First-principles data

* m-ZrO₂ (1̄11) slab in vacuum (P21/c, 5 cation layers), uncovered surfaces, 2×1 periodic cell: r²SCAN+rVV10 (remark: not checked against measurements) average bond length d_avg of surface O coordinated to 2 metal atoms 1.98 Å, mean net Bader charge of surface O coordinated to 2 metal atoms -1.21 e, average bond length d_avg of surface O coordinated to 3 metal atoms 2.15 Å, mean net Bader charge of surface O coordinated to 3 metal atoms -1.34 e, average bond length d_avg of surface O coordinated to 4 metal atoms 2.20 Å, mean net Bader charge of surface O coordinated to 4 metal atoms -1.37 e
* a free-standing (101) film of 8 cation layers cut from polar orthorhombic (Pca21) Hf0.5Zr0.5O2, polar axis c, Hf and Zr in alternate planes, with 2 × (OH⁻ added on the positive face and H⁺ added on the negative face) per 37 Å² cell: r²SCAN+rVV10 (remark: not checked against measurements; it may have no barrier to the lower form; only metastable) mean M–(μ_2-O) bond distance on the face with negative bound charge 2.05 Å, average partial charge (Bader) of O with cation coordination number 2 at the negative polar surface -1.30 e, mean M–(μ_3-O) bond distance on the face with negative bound charge 2.13 Å, average partial charge (Bader) of O with cation coordination number 3 at the negative polar surface -1.31 e, average cation–OH bond length for 2-fold coordinated OH on the negative polar surface 2.24 Å, average Bader charge of OH coordinated to 2 cations on the negatively polarized surface -0.72 e
* free-standing (001) slab of polar orthorhombic (Pca21) HfO₂ with 5 cation layers, uncapped clean surfaces, c-axis polar, sides named for the polarization inherited from the bulk on cutting: r²SCAN+rVV10 (remark: not checked against measurements; the film left that phase as it relaxed, and what it became depends on the search) mean M–(μ_2-O) bond distance on the face with positive bound charge 2.02 Å, average Bader charge of 2-fold coordinated O on the positive polar surface -1.27 e, mean M–(μ_3-O) bond distance on the face with positive bound charge 2.05 Å, average Bader charge of 3-fold coordinated O on the positive polar surface -1.29 e, mean M–(μ_4-O) bond distance on the face with positive bound charge 2.24 Å, average Bader charge of 4-fold coordinated O on the positive polar surface -1.35 e